DFT results

P absorbed interstitially just under the Al-terminated Al₃Ti(110) surface, 1.4 P atoms/nm², lowest-energy site 2.15–5 Å below the surface / rev-vdW-DF2 (remark: metastable, as a structure with a displaced host atom lies over 1 eV lower) / height of P above the clean surface's top atoms -3.91 Å / distance from P to the nearest Al 2.28 Å / distance from P to the nearest Ti 2.72 Å / Bader charge of P -2.81 e
saddle point for P diffusing into the Si-terminated tetragonal MoSi₂(112) surface, 1.2 P/nm², most stable surface site ↔ most stable subsurface site within the top 2.15 Å / rev-vdW-DF2 (remark: the saddle leads to a state with a displaced host atom) / height of P above the clean surface's top atoms -1.79 Å / distance from P to the nearest Si 2.23 Å / distance from P to the nearest Mo 2.26 Å / Bader charge of P -1.31 e